DFT-PBEsol gives Ga2AlSb3 (I-4m2) a density ρ of 5.105 g/cm^3, an average nearest-neighbour interatomic distance of 2.653 Å, a unit-cell edge length a of 4.343 Å, a lattice constant c of 18.34 Å and a Sb-site bond length averaged over the 4 nearest neighbours of 2.655 Å.
When SrAs2O6 (P-31m) is measured, a = 4.85, c = 5.41 Å (PbSb2O6 type). DFT-PBEsol predicts that SrAs2O6 (P-31m) has a density ρ of 4.894 g/cm^3, an average nearest-neighbour interatomic distance of 1.927 Å, a unit-cell edge length a of 4.902 Å, a lattice constant c of 5.436 Å and an As-site bond length averaged over the 6 nearest neighbours of 1.854 Å.